crystal; symmetry; case; method; result
ZnCa3Ge5O14; P321; -; DFT-r2SCAN; "rms displacement along one axis at 0 K (Ca) 0.051 Å; rms displacement along one axis at 0 K (Zn) 0.043 Å; rms displacement along one axis at 0 K (Ge) 0.038 Å; rms displacement along one axis at 0 K (O) 0.060 Å"
BaNaP3O6N3H3; C2/m; -; DFT-r2SCAN; "electron Frohlich coupling 2.98; electron polaron binding 147 meV; electron polaron mass 0.94 m_e; hole Frohlich coupling 8.32; mean longitudinal polar phonon 47 meV"
La(CO3)F (lanthanum fluorocarbonate); P-62m; -; DFT-r2SCAN; "refractive indices for light polarised (across c) 1.720; refractive indices for light polarised (along c) 1.843"
MnSiN2 (manganese silicon nitride); Pna2_1; at 600 K; DFT-r2SCAN; "lattice thermal conductivity (a) 17 W/(m K); lattice thermal conductivity (b) 16 W/(m K); lattice thermal conductivity (c) 17 W/(m K)"